Computed values

crystal; symmetry; method; remark; result
PtCs2Cl2Br2; Pmm2, No. 25; r2SCAN; doubtful; hole conductivity effective mass (directional harmonic mean) 4.880 m0
Ga2SrS2Se2; Cccm, No. 66; r2SCAN+rVV10; -; hole conductivity effective mass (directional harmonic mean) 0.751 m0
Mg3Zr2TiN6; C2/m; optB88-vdW; -; "hole conductivity effective mass (directional harmonic mean) 0.473 m0; ΔH_mix relative to MgTiN2 (R-3m) and MgZrN2 (R-3m) 20.43 meV atom⁻¹"
ZnMg4S2Te3; Imm2, No. 44; r2SCAN+D4; -; hole conductivity effective mass (directional harmonic mean) 0.595 m0
PbZnP2; I-42d, No. 122; HSE06; -; hole conductivity effective mass (directional harmonic mean) 0.104 m0
AlCa2LiO4; I-42m, No. 121; TASK; -; hole conductivity effective mass (directional harmonic mean) 6.236 m0
PbLaO2Br; I4mm, No. 107; PBEsol; -; "hole conductivity effective mass (directional harmonic mean) 2.321 m0; Voigt–Reuss–Hill shear modulus 21.97 GPa; Young's modulus E in the Hill approximation 54.40 GPa; elastic stiffness coefficient c11 102.6 GPa; elastic stiffness coefficient c12 44.45 GPa"
NaK2SbS2Se2; Fmm2, No. 42; PBEsol; -; "hole conductivity effective mass (directional harmonic mean) 1.064 m0; Voigt–Reuss–Hill shear modulus 6.61 GPa; Young's modulus E in the Hill approximation 17.65 GPa; highest phonon frequency at q = 0 for the cell used in the calculation 348.0 cm⁻¹; Voigt-Reuss-Hill Poisson ratio ν_VRH 0.336; longitudinal sound velocity vl (polycrystalline) 2.827 km/s"